Simulation summary

With HSE06, we obtain for cubic SrVO3 (space group Pm-3m) (spins ferromagnetic) (remark: doubtful) a largest single-site spin moment (m$_{max}$) of 0.868 μ_B.